cubic HfC [Fm-3m, #225], vacancy-mediated In diffusion, on the C sublattice, in a pair with one C vacancy | PBEsol on r2SCAN geometries (remark: the same calculation in r2SCAN missed its lab check) | diffusion activation energy at constant vacancy concentration: 3.46 eV
WSi2 [I4/mmm], Os migration by the vacancy mechanism, on W's site, paired with a vacancy of W | RPBE on r2SCAN geometries (remark: the same calculation in r2SCAN missed its lab check; may not be converged with the cell's size; an upper bound) | diffusion activation energy at constant vacancy concentration: 6.18 eV
hexagonal WC [P-6m2, #187], vacancy-mediated Be diffusion, on the W sublattice, in a pair with one W vacancy | optB86b-vdW on r2SCAN geometries (remark: the same calculation in r2SCAN missed its lab check; may not be converged with the cell's size) | diffusion activation energy at constant vacancy concentration: 2.42 eV
orthorhombic Ni2Si [Pnma, #62], vacancy-mediated Ru diffusion, substitutional on the Ni site, paired with a Ni vacancy, b < a < c setting | r2SCAN meta-GGA (remark: this method missed its lab check) | diffusion activation energy at constant vacancy concentration: 1.35 eV
hexagonal Ta2AlC [P63/mmc, #194], vacancy-mediated Re diffusion, on the Al sublattice, in a pair with one Al vacancy | PBEsol on r2SCAN geometries (remark: the same calculation in r2SCAN missed its lab check) | diffusion activation energy at constant vacancy concentration: 1.32 eV
trigonal W2C [P-31m, #162], vacancy-mediated Os diffusion, on the W sublattice, in a pair with one W vacancy | PBEsol on r2SCAN geometries (remark: the same calculation in r2SCAN missed its lab check) | diffusion activation energy at constant vacancy concentration: 2.52 eV
tetragonal Nb4N3 [I4/mmm, #139], vacancy-mediated Mg diffusion, on the Nb sublattice, in a pair with one Nb vacancy | optB86b-vdW on r2SCAN geometries (remark: the same calculation in r2SCAN missed its lab check) | diffusion activation energy at constant vacancy concentration: 3.35 eV
TiSi [Pnma], Re migration by the vacancy mechanism, on Ti's site, paired with a vacancy of Ti, axes b < c < a | RPBE on r2SCAN geometries (remark: the same calculation in r2SCAN missed its lab check) | diffusion activation energy at constant vacancy concentration: 2.84 eV